Simulation summary

1. TeCl3 (space group Cm), at 6 GPa: HSE06+D3 theoretical VBM–CBM gap 3.59 eV